Simulation summary

r2SCAN+rVV10 run on a-SiO₂ (4.1 OH/nm²), reaction O-H* + HfCp2Me2 → O-Hf(C5H5)2Me* + CH4 (HfCp2Me2 = bis(cyclopentadienyl)dimethylhafnium) at a full inhibitor layer of bis(dimethylamino)dimethylsilane (bound by SiMe2(NMe2)2 + H* → SiC4H12N* + C2H7N; 2.1 per nm²), A = 1.45 nm² per cell (remark: one patch of a glass that a learned potential made; the slab has a lower form) finished: transition-state H–C distance (reacting atoms) = 1.46 Å, transition-state Hf–O distance (reacting atoms) = 2.59 Å, transition-state O–H distance (reacting atoms) = 1.13 Å, transition-state Hf–C distance (reacting atoms) = 2.49 Å